Simulation summary

Within r2SCAN0, monoclinic K3LuF6 (P21/c) is found to have a net moment of 0.00 μB/atom.

Within DFT-HSE06, monoclinic Cs3CoFe3O8 (Cc) is found to have a net moment of 0.00 μB/atom.

Within DFT-r2SCAN, half-Heusler NbCoSb (F-43m) is found to have a net moment of 0.33 μB/atom.

tetragonal ScTiCoPd4Pt (P4/mmm) was studied in DFT-r2SCAN, where its net moment equals 0.18 μB/atom.

Within DFT-r2SCAN, tetragonal WFe5B2 (I4/mcm) is found to have a net moment of 0.00 μB/atom.

Within DFT-r2SCAN, orthorhombic Sr5As2O2 (Ima2) is found to have a net moment of 0.00 μB/atom.

Within DFT-r2SCAN, monoclinic Tm2S3 (P2/m) (remark: 4f moments left out) is found to have a net moment of 0.00 μB/atom.

rhombohedral Cu4Ti3O8 (R-3m) was studied in DFT-r2SCAN, where its net moment equals 0.00 μB/atom.

monoclinic ScGaO (P21/c) was studied in DFT-r2SCAN, where its net moment equals 0.00 μB/atom.

Within DFT-r2SCAN, Ba3RhAs3 (P63/mmc) is found to have a net moment of 0.00 μB/atom.

Within DFT-r2SCAN, orthorhombic YPdGe (Pmmn) is found to have a net moment of 0.00 μB/atom.

Within DFT-r2SCAN, tetragonal MnCoAl (P42/mnm) is found to have a net moment of 0.00 μB/atom.

Within DFT-PBEsol, cubic PdBe2 (Fd-3m) is found to have a net moment of 0.00 μB/atom.

Within DFT-r2SCAN, cubic Ba2GaSbO6 (Fm-3m) is found to have a net moment of 0.00 μB/atom.

hexagonal Si2N3H (P63/m) was studied in r2SCAN+rVV10, where its net moment equals 0.00 μB/atom.

Within DFT-r2SCAN, SrYSnSb3 (P-3m1) is found to have a net moment of 0.00 μB/atom.

Within r2SCAN+rVV10, monoclinic Pb6S5 (C2/m) is found to have a net moment of 0.00 μB/atom.

Within DFT-r2SCAN, tetragonal YPdPt6Al4 (I-4m2) is found to have a net moment of 0.00 μB/atom.

Within r2SCAN+rVV10, MgW2CoP4 (P63/mmc) is found to have a net moment of 0.00 μB/atom.

Within DFT-r2SCAN, hexagonal Mn3Co2Ge5 (P6/mmm) is found to have a net moment of 0.23 μB/atom.

rhombohedral ordered Mg0.5Zn0.5TcO3 (R3) was studied in DFT-r2SCAN, where its net moment equals 0.00 μB/atom.

tetragonal ZnMnF4 (I41md) was studied in r2SCAN+U, where its net moment equals 0.00 μB/atom.

CoCuGa3 (P3m1) was studied in DFT-r2SCAN, where its net moment equals 0.00 μB/atom.

B1 LaSb was studied in DFT-r2SCAN, where its net moment equals 0.00 μB/atom.